beta-silicon carbide, Zn_Si center, charge-neutral, N↑ − N↓ = 2 by HSE06 (partly with r2SCAN force constants) + T-matrix and Boltzmann transport (remark: the same calculation in r2SCAN missed its lab check; leaves out scattering by the defect's spin or reorientation; may not be converged in the phonon mesh; rough, as its spin state depends on the k-points) => lattice thermal conductivity at 300 K for a defect concentration of 1 × 10¹⁷ cm⁻³ 536 W m-1 K-1, lattice thermal conductivity (LTC) with 1 × 10^18 defects/cm^3 at T = 300 K 502 W m-1 K-1, κph (T = 300 K, n_def = 1 × 10¹⁹ cm⁻³) 382 W m-1 K-1, κph (T = 300 K, N_def = 1 × 10²⁰ cm⁻³) 196 W m-1 K-1